Computed values

With HSEsol, we obtain for cadmium arsenide (CdAs2) (I4122, #98) a calculated band gap of 0.9 eV. As measured, CdAs2 (I4122) has a band gap of 1.0 eV (tetragonal).
Calculations on bcc V(411) surface with DFT (r2SCAN) yield a vacuum work function of 3.8 eV. Measurements on V (Im-3m) find a work function of 4.3 eV (bulk).
Calculations on the (001) facet of niobium molybdenum carbide (NbMoC) (P4/nmm, #129) (slab: large) with BEEF-vdW, on RPBE's structures yield an energy of adsorption Ead of hydrogen at the BEEF-vdW level of -0.05 eV, an energy of adsorption Ead of sulfur at the BEEF-vdW level of -0.88 eV and a BEEF-vdW adsorption energy difference (H minus S) of 0.83 eV.
Calculations on CsXe34I(10-10) surface (P-6m2, #187) with r2SCAN+rVV10 yield a surface energy γ of 0.1 J/m^2.
With hybrid DFT (HSE06), we obtain for niobium tungsten molybdenum oxide (Nb2WMo2O14) (C2/c, #15) a calculated smallest direct band-gap energy Eg,dir of 3.39 eV and a calculated Eg (with SOC) of 3.31 eV.
Calculations on GaTeBr (P3m1, #156) with r2SCAN+D4 yield a ΔEf of -0.7 eV atom⁻¹.
With r2SCAN+rVV10, we obtain for W2TeSe3 (P-6m2) an atomic volume of 22 Å³ per atom.
Calculations on iron tantalum oxide (FeTaO4) (Pmma, #51) with r2SCAN+U yield a density of 6.65 g/cm3.